Simulation summary

1. Si-terminated C49-TiSi₂(021) slab (cell edges a < c < b) with adsorbed SiCl₃: rev-vdW-DF2 shortest bond from adsorbate Si to surface Si 2.34 Å, length of the longest Cl-Si bond within the adsorbed species 2.08 Å
2. SiBr₂I adsorbate on the silicon-terminated (112) face of tetragonal-phase MoSi₂: rev-vdW-DF2 shortest bond from adsorbate Si to surface Si 2.35 Å, length of the longest Br-Si bond within the adsorbed species 2.25 Å, d(Si–I) in the adsorbate 2.49 Å
3. SiCl3 adsorbed on Ni/Si-terminated NiSi(010) (axes b < a < c): rev-vdW-DF2 shortest bond from adsorbate Si to surface Si 2.34 Å, shortest Cl–Ni bond length between adsorbate and surface 2.54 Å, length of the longest Cl-Si bond within the adsorbed species 2.12 Å
4. SiHI2 adsorbed on Si-terminated ZrSi2(021) (axes c < a < b): rev-vdW-DF2 shortest bond from adsorbate Si to surface Si 2.32 Å, shortest Si–Zr bond length between adsorbate and surface 2.99 Å, shortest H–Zr bond length between adsorbate and surface 2.16 Å, d(I–Si) in the adsorbate 2.47 Å, d(Si–H) in the adsorbate 1.56 Å